{"compound": "β-gallium sesquioxide", "space_group": "C2/m, #12", "system": "interstitial lithium neighboring oxygen-site carbon, charge 0, spin 1/2, on the O site with 4 Ga at a mean 2.01 Å, about C1 symmetry, nucleus: Li with 3 O at 1.78 to 1.89 Å, 1 C at 2.17 Å and 2 Ga at 2.27 to 2.33 Å, part of the defect, 2.17 Å from the atom with the most spin", "method": "DD-PBE0 on HSE06 geometries", "remark": "this charge is never the stable one", "isotropic ⁷Li hyperfine coupling a [MHz]": -1.04, "axial ⁷Li hyperfine coupling b (A∥ = a + 2b) [MHz]": 1.80, "quadrupole coupling eQVzz/h of ⁷Li [MHz]": -0.26, "net spin on the atom (in its Voronoi cell) [electrons]": 0.004}
{"compound": "wurtzite GaN", "space_group": "P63mc", "system": "Fe on Ga's site next to interstitial Li, charge +1, spin 5/2, about Cs symmetry, nucleus: Li with 3 N at 1.93 to 1.94 Å and 6 Ga at 2.31 to 2.40 Å, part of the defect, 3.92 Å from the atom with the most spin", "method": "DD-PBE0 on HSE06 geometries", "isotropic ⁷Li hyperfine coupling a [MHz]": 1.57, "axial ⁷Li hyperfine coupling b (A∥ = a + 2b) [MHz]": 0.64, "quadrupole coupling eQVzz/h of ⁷Li [MHz]": -0.19, "net spin on the atom (in its Voronoi cell) [electrons]": 0.013}
{"compound": "wurtzite AlN", "space_group": "P63mc", "system": "C on N's site next to Li on Al's site, charge -2, spin 1/2, about C3v symmetry, nucleus: Li with 3 N at 1.99 to 2.00 Å and 1 C at 2.21 Å, part of the defect, 2.21 Å from the atom with the most spin", "method": "DD-PBE0 on HSE06 geometries", "isotropic ⁷Li hyperfine coupling a [MHz]": 13.9, "axial ⁷Li hyperfine coupling b (A∥ = a + 2b) [MHz]": 4.27, "quadrupole coupling eQVzz/h of ⁷Li [MHz]": -0.26, "net spin on the atom (in its Voronoi cell) [electrons]": 0.077}
{"compound": "InGaZnO4 (indium gallium zinc oxide)", "space_group": "P2/m, #10", "system": "interstitial fluorine neighboring zinc-site lithium, Ga and Zn ordered in rows, charge -1, spin 1/2, about C1 symmetry, nucleus: Li with 1 F at 1.80 Å and 3 O at 1.96 to 2.00 Å, part of the defect, 2.68 Å from the atom with the most spin", "method": "PBEsol on HSE06 geometries", "isotropic ⁷Li hyperfine coupling a [MHz]": -0.65, "axial ⁷Li hyperfine coupling b (A∥ = a + 2b) [MHz]": 0.98, "quadrupole coupling eQVzz/h of ⁷Li [MHz]": -0.18, "net spin on the atom (in its Voronoi cell) [electrons]": -0.001}